a single Mo adatom at an A step (with a square microfacet) of Pd(111) by GGA-PBEsol (remark: the same calculation in r2SCAN+rVV10 missed its lab check on metal adatoms; the adatom is metastable, as it's lower once it enters or rearranges the surface; functionals disagree on its spin) => adsorption energy at the step foot, relative to the free atom (negative = bound) -6.186 eV